Calculated properties

When an O atom (bonded to 4 Zn; 3.18 Å from the defect) at an O vacancy (charge 0; the missing O was bonded to 2 In and 2 Zn; nearest metals In at 1.7 Å, Zn at 1.8 Å, In at 2.4 Å, Ga at 3.0 Å and Zn at 3.5 Å) in amorphous InGaZnO4 is calculated with LAK on r²SCAN geometries (remark: such values missed their lab check; a learned potential made the glass; includes a lasting rearrangement of the glass), the nuclear quadrupole coupling constant C_Q of ¹⁷O is 2.25 MHz.